Calculated properties

## gaseous [ZnCl2]2, name: zinc dichloride dimer
binary-encounter-Bethe (BEB) theory on Hartree-Fock orbitals with an ωB97M-V threshold results
remark: not checked against measurements
total electron-impact ionization cross section at 100 eV: 16.1 Å²
total electron-impact ionization cross section at 200 eV: 13.2 Å²
total electron-impact ionization cross section at 500 eV: 8.21 Å²
total electron-impact ionization cross section at 1000 eV: 5.17 Å²

## gas-phase dissociative ionization e⁻ + Ni(CO)3(SMe2) → Ni(CO)2(SMe2) + CO⁺ + 2 e⁻
r2SCAN-D4//ωB97X-D3(BJ) results
remark: not checked against measurements
thermochemical threshold energy at 0 K: 15.21 eV

## ferroelectric Pca2_1 Hf0.5Zr0.5O2(001) film sandwiched between W(110) electrodes under short-circuit conditions, 8 cation planes thick, ordered alloy, bcc W strained to fit the film, abrupt single-domain model, polarization counted from cubic fluorite, with Nb in place of all the outermost cations and 1/2 O added for each outermost cation at its top interface, polarized toward the top interface
PBEsol on r2SCAN+rVV10 geometries results
remark: not checked against measurements
out-of-plane electric field in the film (negative if it opposes the polarization): -0.1 MV/cm

## the gas-phase dissociative ionization e⁻ + HNEt2 → NHEt⁺ (rearranged) + C2H5 + 2 e⁻, parent molecule: diethylamine
r2SCAN-D4//ωB97X-D3(BJ) results
thermochemical threshold energy at 0 K: 8.52 eV

## amorphous-phase Ga2O3, O atom (bonded to 2 Ga; 3.69 Å from the defect) at interstitial H (charge -1; as a hydroxyl; nearest metals Ga at 2.4 Å, Ga at 2.5 Å, Ga at 2.5 Å, Ga at 2.6 Å and Ga at 2.7 Å)
r²SCAN results
remark: such values missed their lab check; a learned potential made the glass; metals trap two of the electrons, and in HSE06 such forms are almost never as stable as charge +1; includes a lasting rearrangement of the glass
quadrupole coupling C_Q of ¹⁷O: 4.78 MHz
field-gradient asymmetry η: 0.70

## zinc- and tantalum-codoped wurtzite AlN, with 8.33% and 4.17% of cation sites occupied, respectively, zero pressure, single Al42Zn4Ta2N48 SQS realization, uniform (no nucleation or domain walls) switching through the layered hexagonal structure
LDA results
remark: the same calculation in r2SCAN+rVV10 missed its lab check; real films switch at far lower fields
intrinsic coercive field from the path's steepest slope (forward): 23.9 MV/cm
intrinsic coercive field from the path's steepest slope (backward): 24.2 MV/cm

## the W vacancy on Si-terminated W5Si3-type W5Si3(110), top atoms shifted to the lowest form found in the cut's own cell
RPBE results
remark: the same calculation in r2SCAN missed its lab check on pure metals' adatoms; a lower path may exist
migration barrier (across [001]): 4.28 eV
activation energy of diffusion, formation plus migration (across [001], stoichiometric crystal at 300 °C): 5.76 eV

## gas-phase reaction Lu(OiPr)3 → Lu(OiPr)2 + OiPr
ωB97M-V//PBE0-D3(BJ) results
remark: not checked against measurements
bond dissociation enthalpy at 298 K: 452.8 kJ/mol
Gibbs energy of reaction at 298 K and 1 bar: 405 kJ/mol
Gibbs energy of reaction at 500 K and 1 bar: 370 kJ/mol
Gibbs energy of reaction at 700 K and 1 bar: 334 kJ/mol

## the gas-phase reaction Mg(hfac)2 → Mg(hfac) + hfac, hfac: hexafluoroacetylacetonato
a collision-limit estimate on ωB97M(2)//PBE0-D3(BJ) results
remark: not checked against measurements
log10 of an upper bound on the high-pressure rate constant in s⁻¹ (200 °C): -37.8
log10 of an upper bound on the high-pressure rate constant in s⁻¹ (300 °C): -27.4
log10 of an upper bound on the high-pressure rate constant in s⁻¹ (400 °C): -20.1

## HCHO on Si-terminated TaSi2(10-12)
detailed balance with unit sticking on r2SCAN+rVV10//rev-vdW-DF2 results
remark: the same calculation in rev-vdW-DF2 missed its lab check on binding energies; the surface itself rearranges
log10 of the desorption rate constant in s⁻¹ (200 °C): -4.8
log10 of the desorption rate constant in s⁻¹ (300 °C): -0.9
log10 of the desorption rate constant in s⁻¹ (400 °C): 1.8

## the gas-phase dissociation i-C3F7CN⁺ (much stretched) → CF3CFCN + CF3⁺, parent molecule: heptafluoroisobutyronitrile
ωB97M-V//ωB97X-D3(BJ) results
remark: not checked against measurements; DFT may falsely share the charge between the ion's pieces
dissociation energy at 0 K: 0.05 eV

## wurtzite GaN with Zn on 25% of the cation sites and Hf on 25% of the cation sites, stress-free, one quasi-random Ga24Zn12Hf12N48 cell, single domain
r2SCAN+rVV10 results
clamped-ion piezoelectric constant e33: -0.89 C/m²
internal-strain part of the piezoelectric constant e33: 3.40 C/m²
clamped-ion elastic constant C33: 384 GPa

## OH on Si-terminated C54-TiSi2(111)
rev-vdW-DF2 results
shortest bond from adsorbate O to surface Si: 1.73 Å
shortest bond from adsorbate O to surface Ti: 2.26 Å
O-H bond length within the adsorbate: 0.98 Å

## monoclinic Ga2O3 (β phase, C2/m) with a substitutional Ti density of 9.5×10²⁰/cm³ (2.5% of the Ga lattice sites), neutral dopants periodically arranged on sites with 6-fold oxygen coordination, undoped lattice constants from r2SCAN, SOC omitted
TASK on r2SCAN geometries results
remark: not checked against measurements
computed mean energy of the majority-spin impurity band in the gap (above the valence band edge): 3.93 eV
computed bottom of the majority-spin impurity band in the gap (above the valence band edge): 3.92 eV
computed top of the majority-spin impurity band in the gap (above the valence band edge): 3.93 eV
filling of the majority-spin impurity band in the gap: 99 %
share on Ti of the majority-spin impurity band in the gap: 89 %
share on Ti's neighbors of the majority-spin impurity band in the gap: 5 %

## Mo(110) with one Mo atom 4.4 Å below the surface replaced by Mg
rev-vdW-DF2 results
remark: this method missed its lab check on pure metals
substitution energy (Mg taken from solid Mg, Mo returned to solid Mo): 0.75 eV

## wurtzite Al0.75Sc0.25N carrying Ti on the cation sublattice at 8.33% site occupancy and C on the anion sublattice at 8.33% site occupancy, fully relaxed, single Al32Sc12Ti4C4N44 SQS, single domain
LDA results
remark: the same calculation in r2SCAN+rVV10 missed its lab check
piezoelectric constant d33: 29.2 pm/V
piezoelectric constant d31: -10.2 pm/V
piezoelectric constant d15: -2.1 pm/V
piezoelectric constant d33,f of a clamped film (along c): 14.87 pm/V

## H–Si(111) (one Si–H bond per surface Si), band of the Mo-Cl stretch of Cl bonded to Mo (mixed with the skeletal bend at Mo bonded to Cl, two O and Si; one mode per cell) at the reacting site after the step Si-H* + MoO2Cl2 → Si-MoO2Cl* + HCl, slab model with a cell area of 1.2 nm²
GGA-PBEsol results
remark: the product may have lower forms
harmonic wavenumber: 438 cm-1

## the aqueous cleavage of the Si-N bond of Si(NHSiH3)2(NH2)-NHSiH3 (a cluster model of silicon nitride) by water, 3 further explicit waters, in pure water, associative path
PBE0-D3(BJ)/SMD//B3LYP-D4 results
remark: this method missed its lab check; in ωB97M-V/SMD it lies below a neighboring minimum, so is no barrier from that side
Gibbs energy of the third transition state relative to the separated reactants (Si-N breaks, 25 °C): 25.6 kJ/mol

## clean NiAl(110) surface, N atom (bonded to 2 H, and to Al and Ni of the surface) of intact adsorbed NH2, coverage = 1.08/nm2
r2SCAN+rVV10 results
bond length N-H: 1.01 Å
bond length N-Al (to the surface): 1.91 Å
bond length N-Ni (to the surface): 2.02 Å
height above the adsorbate-free surface's top heavy atom: 1.5 Å

## gaseous (dimethylamino)trimethylsilane (SiMe3(NMe2)), C atom (bonded to 3 H and N; one of 2 alike), isolated molecule
PBEsol ΔSCF on r2SCAN+rVV10 geometries results
core-level C 1s binding energy (from the vacuum level, calibrated to one measured line): 291.14 eV
core-level C 1s binding-energy shift (relative to C bonded to 4 H in gaseous CH4): 0.30 eV

## bare (110) face of tungsten, reaction Ru(tmm)(CO)3 → Ru(tmm)(CO)2* + CO* (Ru(tmm)(CO)3 = tricarbonyl(trimethylenemethane)ruthenium) at a full inhibitor layer of butylphosphonic acid (bound by BuPO3H2 → PC4H10O3* + ½ H2; 5.4 per nm²), cell footprint 1.48 nm², gas pressure set to 10 Pa
transition-state theory on rev-vdW-DF2//r2SCAN+rVV10 results
remark: not checked against measurements; from a constrained structure, not a true saddle; the inhibitors move aside, over an unknown barrier; with estimated vibrations
log10 of the rate constant of the reaction from the adsorbed state in s⁻¹ (250 °C): -71.0

## O dangling bond (backed by one Hf) with Cl in place of the O near the interface of amorphous HfO2 on monolayer WSe2, 1.3 Å into the a-HfO2 from interface 1
HISS results
remark: one site in one model; not checked against measurements
passivation reaction energy (negative if exothermic) exchanging atoms with Cl2 molecules and O2 molecules (Fermi level at mid-gap of monolayer WSe2): -0.65 eV

## gas-phase reaction GaCl2(NMe2) → GaHCl2 + MeN=CH2
PBE0-D3(BJ) results
remark: not checked against measurements
reaction enthalpy at 298 K: 139.6 kJ/mol
reaction entropy at 298 K and 1 bar: 168 J/(mol K)

## monoclinic HfO2 (space group P21/c), Cr on Hf's site, charge 0, spin 1, about C1 symmetry, nucleus: O with 3 Hf at 2.06 to 2.12 Å, 2.76 Å from the atom with the most spin
HSE results
isotropic ¹⁷O hyperfine coupling a: -2.84 MHz
axial ¹⁷O hyperfine coupling b (A∥ = a + 2b): -1.23 MHz
quadrupole coupling eQVzz/h of ¹⁷O: 2.11 MHz
field-gradient asymmetry η: 0.30
net spin on the atom (in its Voronoi cell): 0.010 electrons
net s spin on the atom (in its PAW sphere): 0.001 electrons